First-principles data

ordered Sc0.5In0.5N (C2/m) was studied in SevenNet-l3i5 (machine-learned potential), where its bulk modulus B0 equals 179 GPa.
A neutral gallium-site vacancy (site 1 of 4) in ordered GaSe0.75S0.25 (P3m1) (relative to the pure elements, supercell of 32 atoms) was studied in PBE+D3(BJ), where its E_form equals 2.72 eV.
Within optB88-vdW, Au substituting for Pd in PdZnAl6 (Pmmm) (25% Au) is found to have a density of electronic states g(E) within roughly 0.4 eV on either side of the Fermi level of 0.337 states/eV per atom.
A zirconium atom occupying a scandium lattice site in Sc2BC2 (I4/mmm) (1 in every 10 substituted) was studied in DFT (PBEsol), where its density of electronic states g(E) within roughly 0.4 eV on either side of the Fermi level equals 0.338 states/eV per atom.